DFT results

DD-PBE0 on HSE06 geometries gives C at the O position complexed with Ga at the In position (C_O–Ga_In) in c-indium oxide (charge +3, spin 1/2, on the In site with 6 O at a mean 2.19 Å, about C1 symmetry, nucleus: In with 5 O at 2.08 to 2.29 Å, 6.24 Å from the atom with the most spin) (remark: probably depends on the cell's size; the isotropic part lacks core polarization) an isotropic part of the ¹¹⁵In hyperfine interaction of 250 MHz and a ¹¹⁵In dipolar hyperfine coupling T (A∥ = A_iso + 2T) of 1.73 MHz. HSE06 predicts that In on P's site in zinc-blende InP (space group F-43m) (charge 0, spin 1, about C3v symmetry, nucleus: In with 3 P at 2.56 to 2.57 Å and 1 In at 2.65 Å, 2.65 Å from the atom with the most spin) (remark: the isotropic part lacks core polarization) has an isotropic part of the ¹¹⁵In hyperfine interaction of -122 MHz and a ¹¹⁵In dipolar hyperfine coupling T (A∥ = A_iso + 2T) of -1.57 MHz.